With DD-PBE0 on HSE06 geometries, we obtain for a C dopant on an O site in wurtzite ZnO (charge 0, spin 1, about C1 symmetry, nucleus: C with 4 Zn at 2.01 to 2.05 Å, part of the defect and with the most spin) an isotropic ¹³C hyperfine coupling constant of 31.0 MHz, a dipolar ¹³C hyperfine coupling constant T (A∥ = a_iso + 2T) of -29.2 MHz and a Voronoi spin population of the atom of 1.270 electrons. Calculations on CH3C(CH2)NH2(a) → CH2C(CH2)NH2(a) + H(a) on the Si-terminated (111) face of NiSi2 with optB88-vdW//rev-vdW-DF2 (remark: the same calculation in rev-vdW-DF2 missed its lab check) yield an ETS − EIS, with the adsorbed reactant as initial state of 0.58 eV and a transition-state energy referenced to the vapor-phase reactant of -0.57 eV. Calculations on the gas-phase dissociative electron attachment e⁻ + PbMe2 → PbMe + CH3⁻ with CCSD(T)//ωB97X-D3(BJ) (remark: not checked against measurements) yield a thermochemical reaction threshold ΔE(0 K) of 1.83 eV. Calculations on the band of the twist of CH2 bonded to C and S (mixed with the rock of CH3 bonded to C; wag of CH2 bonded to C and S; one mode per cell) at the reacting site after the step OH* + EtSH → SEt* + H2O on hydroxylated m-HfO2(-111) with 2.3 terminal and 2.3 bridging OH groups per nm² (A_cell = 1.3 nm²) with PBEsol (remark: such values missed their lab check in r2SCAN+rVV10; the product may have lower forms) yield a harmonic wavenumber of 1200 cm⁻¹. With r2SCAN+rVV10, we obtain for the reaction O-H* + HfCl4 → O-HfCl3* + HCl at a full inhibitor layer of butyltrihydroxysilane (bound by Si(nBu)(OH)3 + H* → SiC4H11O2* + H2O; 2.8 per nm²), less one molecule per cell, on amorphous SiO2 with 4.1 OH per nm² (1.45 nm² cell) (remark: not checked against measurements; one patch of a glass that a learned potential made; the slab has a lower form; the top may be a constrained point on the way into the layer) a TS energy relative to separated reactants of -1.08 eV, an energy barrier with respect to the adsorbed state of 0.59 eV and an inhibitor-induced shift in transition-state energy (inhibited minus uninhibited surface, each at its best site) of -0.35 eV. Calculations on one impact of a neutral 12 eV He atom on clean Si(100) surface with the p(2×2) buckled-dimer reconstruction (incident along the normal, on a line that passes 1.79 Å from Si at the top and 0.84 Å from Si 1.4 Å below the top, slab at 0 K) with r2SCAN molecular dynamics (remark: one trajectory, not a mean) yield a kinetic energy of the remaining atoms at the end of the simulation (110 fs) of 1.58 eV, a ΔE_pot(t_end = 110 fs) of 1.59 eV and an energy transferred to the surrounding solid, modelled by damping, over the full 110 fs trajectory of 0.06 eV. Calculations on the surface reaction AlH(CH3)Cl_ads → Al(CH3)Cl_ads + H_ads on NiAl(110), Al/Ni termination with optB88-vdW//rev-vdW-DF2 (remark: the same calculation in rev-vdW-DF2 missed its lab check) yield an ETS − EIS, with the adsorbed reactant as initial state of 0.10 eV and a transition-state energy referenced to the vapor-phase reactant of -1.78 eV. With RPBE + defect scattering theory, we obtain for off-center N on the Si site in W5Si3 (space group I4/mcm) (Si(8h)) (remark: not checked against measurements; spin-orbit coupling would change it; another form has nearly the same energy) an orientationally averaged specific residual resistivity (dilute limit) of 50.8 μΩ cm per at.%.